First-principles data

When a Ba2N(11-20) slab [R-3m, no. 166] (d_slab = 7.9 Å) is calculated with DFT (LDA) (remark: doubtful: it includes the strain energy of another functional's geometry), the surface energy σ is 0.29 J m-2.
We ran HISS on the (100) surface of KEuPdO3 [C2/m] (6.3 Å film) (remark: doubtful: it includes the strain energy of another functional's geometry) and found that its surface energy σ is 0.71 J m-2.
When a BaAu6Ge(11-20) slab [R-3m, no. 166] (d_slab = 10.2 Å) is calculated with r²SCAN+D3(BJ)-ATM, the surface energy σ is 0.96 J m-2.
When a CaPuO4(11-20) slab [R-3m, no. 166] (d_slab = 3.8 Å) is calculated with DFT-PBEsol, the surface energy σ is 0.72 J m-2.
When a Cs2TlVSe4(0 0 1) slab [I-42m, no. 121] (d_slab = 11.5 Å) is calculated with DFT (LDA) (remark: doubtful: it includes the strain energy of another functional's geometry), the surface energy σ is 0.26 J m-2.
When a MgInAl(1 0 0) slab [P4/nmm, no. 129] (d_slab = 7.7 Å) is calculated with DFT (LDA) (remark: doubtful: it includes the strain energy of another functional's geometry), the surface energy σ is 0.74 J m-2.
When a Th2NSbO(1 0 0) slab [I-4m2, no. 119] (d_slab = 6.0 Å) is calculated with DFT-PBEsol, the surface energy σ is 1.42 J m-2.
When a ScNiAl2(0 0 1) slab [Cmcm, no. 63] (d_slab = 10.0 Å) is calculated with GAM (remark: doubtful: it includes the strain energy of another functional's geometry), the surface energy σ is 2.53 J m-2.
We ran DFT-r2SCAN on a Ba2CaB2S6(1 0 0) slab [C2/m, no. 12] (d_slab = 9.9 Å) and found that its surface energy σ is 0.53 J m-2.
We ran DFT-r2SCAN on the (001) surface of alpha-Sr2CrO4 [I4/mmm] (12.6 Å film) and found that its surface energy σ is 0.70 J m-2.
We ran SevenNet-0 (machine-learned potential) on the (11-20) surface of YTlSSe [P63mc] (10.1 Å film) and found that its surface energy σ is 0.52 J m-2.
When the (10-10) surface of AuCu5 [P-62m] (15.6 Å film) is calculated with WC (remark: doubtful: it includes the strain energy of another functional's geometry), the surface energy σ is 1.64 J m-2.
We ran DFT-PBEsol on the (10-11) surface of Co2Al3 [R-3m] (9.4 Å film) and found that its surface energy σ is 1.71 J m-2.
We ran DFT (LDA) on a CaAuZn3(1 1 0) slab [Cmcm, no. 63] (d_slab = 10.2 Å) (remark: doubtful: it includes the strain energy of another functional's geometry) and found that its surface energy σ is 1.21 J m-2.
We ran SevenNet-0 (machine-learned potential) on a L12-ordered Au3Cu(3 1 1) slab (d_slab = 4.8 Å) and found that its surface energy σ is 0.86 J m-2.
When a WPd8(1 1 0) slab [I4/mmm, no. 139] (d_slab = 11.6 Å) is calculated with PET-OMat-S (machine-learned potential), the surface energy σ is 1.42 J m-2.
When a NbCuSn(0 1 0) slab [Pnma, no. 62] (d_slab = 3.9 Å) is calculated with optB88-vdW (remark: doubtful: it includes the strain energy of another functional's geometry), the surface energy σ is 1.45 J m-2.
We ran HSEsol on a Pd2Ni3GeSi3(0 1 0) slab [Amm2, no. 38] (d_slab = 10.7 Å) (remark: doubtful: it includes the strain energy of another functional's geometry) and found that its surface energy σ is 1.60 J m-2.
We ran DFT-HSE06 on a NiBi3(0 1 0) slab [Pnma, no. 62] (d_slab = 10.2 Å) (remark: doubtful: it includes the strain energy of another functional's geometry) and found that its surface energy σ is 0.47 J m-2.
We ran DFT-HSE06 on an YNi2Al2(1 0 0) slab [I4/mmm, no. 139] (d_slab = 4.0 Å) (remark: doubtful: it includes the strain energy of another functional's geometry) and found that its surface energy σ is 1.50 J m-2.
When a CaLaS2(1 1 0) slab [P4/mmm, no. 123] (d_slab = 8.6 Å) is calculated with SevenNet-l3i5 (machine-learned potential), the surface energy σ is 0.43 J m-2.
When a Mg2Zn2Se3Te(0 1 0) slab [Cm, no. 8] (d_slab = 8.3 Å) is calculated with DFT-r2SCAN, the surface energy σ is 0.42 J m-2.
When a Ti3Ru2Pt(1 0 1) slab [P4/mmm, no. 123] (d_slab = 11.7 Å) is calculated with DFT-PBEsol, the surface energy σ is 2.60 J m-2.
When the (101) surface of ZrNb4Mn5 [P4/mmm] (9.0 Å film) is calculated with DFT-PBEsol, the surface energy σ is 2.95 J m-2.
We ran DFT-HSE06 on an Y5RhPd4(1 0 1) slab [P4/mmm, no. 123] (d_slab = 13.5 Å) (remark: doubtful: it includes the strain energy of another functional's geometry) and found that its surface energy σ is 1.37 J m-2.
We ran DFT (LDA) on a Zr2S3(0 1 0) slab [C2/m, no. 12] (d_slab = 10.7 Å) (remark: doubtful: it includes the strain energy of another functional's geometry) and found that its surface energy σ is 0.90 J m-2.
When a Ti2PtNiAl2(11-20) slab [P-6m2, no. 187] (d_slab = 6.5 Å) is calculated with EAM (force field), the surface energy σ is 1.30 J m-2.
We ran MS-B86bl on the (100) surface of PtTe5 [Cmmm] (4.1 Å film) (remark: doubtful: it includes the strain energy of another functional's geometry) and found that its surface energy σ is 0.31 J m-2.
When a Ca2Rh(1 0 1) slab [I4/mcm, no. 140] (d_slab = 9.2 Å) is calculated with DFT-PBEsol, the surface energy σ is 0.77 J m-2.
We ran HSEsol on an YSc2Pd3(1 1 0) slab [P4/mmm, no. 123] (d_slab = 7.1 Å) (remark: doubtful: it includes the strain energy of another functional's geometry) and found that its surface energy σ is 1.26 J m-2.
We ran HSE12s on the (010) surface of Y3Si [Pnma] (9.0 Å film) (remark: doubtful: it includes the strain energy of another functional's geometry) and found that its surface energy σ is 1.14 J m-2.
We ran DFT-HSE06 on a CdZn2S2Te(11-20) slab [P3m1, no. 156] (d_slab = 6.1 Å) and found that its surface energy σ is 0.32 J m-2.